According to PBEsol, the (001) surface plane of rocksalt ZrN (18.2 Å slab) has a surface energy of 1.58 J/m².